[r2SCAN] K2SnF4 (Fdd2): electron effective mass m* = 1.20 m₀
[r2SCAN] Ba3In2(PO4)4 (P2_1/c): electron effective mass m* = 0.53 m₀
[r2SCAN+U] MnTiO3 (R-3c): electron effective mass m* = 1.20 m₀
[r2SCAN+U] NaV3O6 (P-1): electron effective mass m* = 16.00 m₀
[r2SCAN] EuF3 (P-3m1): electron effective mass m* = 8.20 m₀
[r2SCAN+U+rVV10] Bi2CoO3(SO4) (Pbcm): electron effective mass m* = 0.82 m₀
[r2SCAN] Na2Pu2O7 (C2/m): electron effective mass m* = 3.20 m₀
[r2SCAN+U] CoW3(PO4)6 (R3): electron effective mass m* = 3.40 m₀
[r2SCAN+rVV10] C26H24Cl2N8NiO10S2 (P-1): electron effective mass m* = 8.30 m₀
[r2SCAN+rVV10] K2PbZn2Se4 (C2/m): electron effective mass m* = 0.44 m₀
[r2SCAN+U] CoPO4 (Pca21): electron effective mass m* = 12.00 m₀
[r2SCAN+rVV10] SnI2O6F2 (P2_1): electron effective mass m* = 1.10 m₀
[r2SCAN+U] V9Sb7O32 (P-1): electron effective mass m* = 9.40 m₀
[r2SCAN+rVV10] TlPbAsF6 (P3): electron effective mass m* = 0.86 m₀
[r2SCAN+U] LiNbO3-type MnSnO3: electron effective mass m* = 0.28 m₀
[r2SCAN+U] V4O7F5 (P1): electron effective mass m* = 2.70 m₀